PBE predicts that a (100)-oriented surface of TaLaSr₂As₄ (C2/m, monoclinic) (7.1 Å slab) has a surface energy of 1.08 J/m^2.